| Compound | Space group | Case | Theory | Electron work function [eV] |
|---|---|---|---|---|
| Fe8Al2Ge | C2/m | (010) surface | r2SCAN meta-GGA | 4.66 |
| PtDySi | Pnma | (2 0 1) facet | r2SCAN meta-GGA | 3.56 |